{"formula": "ZrTi₂C", "sg": "P6₃/mmc, No. 194", "xc": "PBEsol", "average volume per atom [A^3/atom]": 15}
{"formula": "MnFe2Co2", "sg": "Immm", "case": "(001) surface, 6.1 Å film", "xc": "r2SCAN+rVV10", "magnetic moment [μB per atom]": 2.5}